Calculated properties

Compound  Space group  Theory  Heat of formation [eV per atom]
Ca4LaO10B3  Cm  r²SCAN0  -3.3
Li2WO6Te  P2_1/c  r²SCAN0  -2.0